Simulation summary

GGA-PBEsol gives Cd5Al3 in Amm2 (-1% biaxial strain in the (001) plane) a maximum first-shell Cd–neighbour separation r$_{max}$ of 3.211 Å and a strain along the (001) plane normal of 1.229 %.
GW (G0W0 from PBE) gives copper(I) selenide in R-3m, #166 (in the Cu$_2$S lattice) a calculated minimum direct band gap of 0.322 eV. Measurements on unstrained Cu2Se (fluorite, Fm-3m) find a band gap of 1.2 eV (300 K, direct, uncertain).
SevenNet-l3i5 (machine-learned potential) gives AlGa$_4$InP$_6$ in P3m1, #156 a lowest q = 0 optical phonon frequency ν$_{opt}$ (minus sign if imaginary) of 42.99 1/cm.
GGA-PBE predicts that In$_{16}$Co$_6$RhZr$_6$ in Fm-3m, #225 has a max. atomic spin moment m$_s$ of 0.000 Bohr magnetons.
GGA-PBEsol predicts that L12 LaTl3 in Pm-3m has a ΔH$_f$ of -0.4 eV per atom. Experiment gives LaTl3 (Pm-3m) a formation enthalpy of -0.4691 eV/atom (AuCu3 type, 298 K, DTA).
GGA-PBE predicts that a sheet of GeO has a valence band maximum below the vacuum level of 5.6 eV.
r²SCAN+rVV10 gives Pb3Sn2HgS6 in P4mm (at 0.5 GPa) a calculated bandgap of 0.0 eV.
WC gives ordered PbZr$_{0.5}$Hf$_{0.5}$O$_3$ in P4/mmm, #123 (remark: doubtful: it includes the strain energy of another functional's geometry) a ΔH$_f$ of -2.7 eV per atom.